Simulation summary

Within HISS, the vacancy–Si complex (V(N)–Si(Al)) in 2H-aluminum nitride (overall spin moment 1 μB when the defect charge is +3, 0 μB when it is +2, metastable arrangement when it is +3) (remark: one charge is never the lowest (negative U); the pair isn't bound at some charges; such barriers missed their lab check, and real ones can be far lower) is found to have a classical capture barrier from the configuration-coordinate curves (hole capture at charge +2) of 0.02 eV and a Marcus capture barrier (hole capture at charge +2) of 0.02 eV. Within harmonic transition-state theory on RPBE//rev-vdW-DF2, the reaction Mo((CH3)3CN)2(N(CH3)2)2* → Mo((CH3)3CN)(N(CH3)2)2* + (CH3)3CN* on Si-terminated tetragonal MoSi2(112) precovered with 4.8 CH3 per nm² (1.65 nm² cell) (remark: the surface itself rearranges; the layer rearranges into a higher form than its reference, and a lower one may exist; getting through the layer probably has a higher barrier; no saddle, and the path may rise further; may be too fast, as any rise to the separated fragments isn't counted) is found to have a log10 of the reaction probability per collision from the gas (300 °C, if the layer doesn't block it) of -88.6. Within HISS, O_i near the a-Al2O3/bixbyite In2O3(001) interface (0.0 Å into the amorphous Al2O3 from interface 2, bonded to 2 Al + 1 O at charge +2, bonded to 4 In at charge -2, Fermi level at the VBM of bixbyite In2O3, against O2 molecules) (remark: one site in one model; the defect moves or rebonds away from this site; not checked against measurements) is found to have a formation energy (charge -2) of 7.54 eV. Within transition-state theory on rev-vdW-DF2 on r²SCAN+rVV10 geometries, one F atom on a free-standing trigonal prismatic (1H) WSe2 monolayer with one top-plane Se atom removed (remark: not checked against measurements; bonds of the sheet break open; the atom probably desorbs more easily than it passes; rough, by a factor of ten or more; no tunnelling) is found to have a log10 of the rate of crossing the barrier through the sheet in s⁻¹ (from where it lands from above, 25 °C) of -67.4 and a log10 of the rate of crossing the barrier through the sheet in s⁻¹ (from where it lands from above, 400 °C) of -22.8. A Zn atom (neighbours O at 1.91, 1.92 and 1.98 Å; nearest metal Zn at 2.60 Å; 1.93 Å from the defect) at an O vacancy holding one H (charge 0; as H on metal; the missing O was bonded to 4 Zn; nearest metals Zn at 1.9 Å, Zn at 1.9 Å, Zn at 2.2 Å, Zn at 2.7 Å and Zn at 2.9 Å) in amorphous Ga-Zn-O with Ga:Zn = 1:5 was studied in HSE06 on r²SCAN geometries (remark: a learned potential made the glass; it may ionize in a larger cell; this form is never the stable one in HSE06), where its net s spin on the atom (in its PAW sphere) equals 0.055 electrons, its net p spin on the atom (in its PAW sphere) equals 0.051 electrons and its net d spin on the atom (in its PAW sphere) equals 0.013 electrons. Within HSE06 on r²SCAN geometries, an O atom (bonded to 3 In; 3.35 Å from the defect) at interstitial H (charge +1; as a hydroxyl; nearest metals Zn at 2.3 Å, In at 2.6 Å, In at 2.7 Å, In at 2.8 Å and In at 3.0 Å) in amorphous In-Zn-O with In:Zn = 2:1 (remark: such values missed their lab check; a learned potential made the glass) is found to have a quadrupole coupling C_Q of ¹⁷O of 3.65 MHz. Within RPBE + harmonic transition-state theory on rescaled r²SCAN geometries and vibrations, one oxygen atom introduced into the amorphous W50Si20N30 structure (avg. over cells, w/o tunneling) (remark: not checked against measurements; an unconverged hop may be higher; for H in metallic glasses such barriers are mostly above the measured ones; a learned potential made the glass; may be off by several orders of magnitude) is found to have a log10 of the diffusivity in m²/s (25 °C) of -47.4, a log10 of the diffusivity in m²/s (100 °C) of -39.2 and a log10 of the diffusivity in m²/s (400 °C) of -24.6. Within r²SCAN ΔSCF, a Zn atom (neighbours O at 1.92, 2.02 and 2.03 Å; H at 1.64 Å; nearest metal Zn at 2.74 Å; 1.64 Å from the defect) at interstitial H (charge -1; as H on metal; nearest metals Zn at 1.6 Å, Zn at 1.7 Å, Zn at 2.7 Å, In at 2.9 Å and Zn at 3.2 Å) in amorphous In-Zn-O with In:Zn = 1:3 (remark: not checked against measurements; a learned potential made the glass; usually not the lowest form at this charge; includes a lasting rearrangement of the glass; without the cell's charged background, about 0.2 eV higher per unit of positive charge) is found to have a core-level Zn 2p binding-energy shift (relative to its element's mean in the defect-free film) of 0.14 eV.